Simulation summary

Crystal; Symmetry; Theory; Computed onset–gap separation (E_onset − E_gap) [eV]; Direct absorption edge (α = 10 μm⁻¹) [eV]; Linear absorption coefficient (direct transitions, 589 nm) [per μm]; Theoretical maximum power conversion efficiency of a 0.5 μm thick solar cell from direct absorption [%]
monoclinic Hf3In2Cu2Se8; C2/m, No. 12; r²SCAN shifted to the HSE06 gap; 0.19; 2.39; 7.6; 27.7